Computed values

tetragonal PbTiO3 (P4mm), +1.5% shear strain between [110] and [001]
functional: r²SCAN
lowest optical phonon at the zone centre (negative if imaginary): 98.99 cm⁻¹

Al₄Ba₂Si₃Ge (P4̄m2)
functional: revTPSS
density of states within about 0.2 eV of the Fermi level: 0.351 states/eV per atom

BaSrCa2O2Se2 (P3m1)
functional: r²SCAN
hole mass (harmonic mean over directions): 1.400 m_e

silver sodium hydride Ag₂Na₃H₅ (C2/m), at the lattice parameters of K₂Na₃H₅
functional: GW (G0W0 from r2SCAN)
calculated smallest direct gap: 2.785 eV

scandium palladium zinc silicide Sc₃Pd₂Zn₃Si (P6̄2m)
functional: PET-OMAD-S (machine-learned potential)
lowest optical phonon at the zone centre (negative if imaginary): 105.2 cm⁻¹

W2Mo (Cmcm)
functional: r²SCAN
lowest optical phonon at the zone centre (negative if imaginary): 120.8 cm⁻¹

RbSrBiBr6 (P312)
functional: GGA-PBEsol
bulk modulus: 10 GPa

Ti6CO2 (P-31m)
functional: MS1
remark: doubtful: it includes the strain energy of another functional's geometry
formation energy: -1.46 eV/atom

AgHS (Aem2), (100) biaxial strain, ε = +0.75%
functional: rVV10
lowest optical phonon at the zone centre (negative if imaginary): 46.38 cm⁻¹

Ge₂C (I4̄m2)
functional: HSE06
remark: doubtful
calculated smallest direct gap: 0.393 eV

calcium zinc oxide CaZn₃O₄ (R3m)
functional: PET-MAD-S 1.6 (machine-learned potential)
remark: without LO-TO splitting
highest zone-center phonon: 611 cm-1

PdCoGe₂Si₂ (R3̄m)
functional: rev-vdW-DF2
volume: 15.5 Å³/atom